With r2SCAN+rVV10 shifted to the HSE06 gap, we obtain for the vanadium sulfide VS2 (Fmm2) a refractive index extrapolated to infinite wavelength of 3.74, a high-frequency relative permittivity of 14.0, a 589 nm refractive index of 3.68, an optical birefringence (λ → ∞) of 0.793, a double refraction for 589 nm light of 0.542 and a direct optical absorption onset E_onset at 1 μm⁻¹ of 0.93 eV.

Calculations on the barium chromium nitride Ba2CrN3 (Cmce) with HSE06 yield a maximum magnitude of the atomic-sphere moment μ(Cr) of 0.76 μ_B.